## ZrIrP in P-62m, No. 189, (10-10)-oriented surface, d_slab = 11.0 Å
r2SCAN+SOC results
remark: doubtful: it includes the strain energy of another functional's geometry
γ_surf: 2.07 J/m^2

## TiSn2S2Se4 in P-3m1, No. 164
HSE06+D3(BJ) results
computed largest energy gap near the Fermi level: 0.608 eV
computed E_LUMO − E_HOMO: 0.608 eV

## tetragonal calcium titanium oxide in I4/mcm, No. 140
DFT (PBEsol) results
formation enthalpy: -3.26 eV per atom
measured: CaTiO3 (Pnma): formation enthalpy -1660.6 kJ/mol (298 K)

## Sc3BPb in R-3m, No. 166
CAM-B3LYP results
computed largest energy gap near the Fermi level: 1.256 eV
computed E_LUMO − E_HOMO: 1.256 eV